Simulation summary

Q: What does GGA-PBEsol give for orthorhombic NbTaV [Imma]?
A: The formation energy per atom is 0.07 eV per atom.

Task: estimate the SevenNet-0 (machine-learned potential) result for CaMgAu2Sn [I-4m2].
Answer: single-crystal elastic constant C44 8.96 GPa and Poisson's ratio (Voigt–Reuss–Hill average) 0.423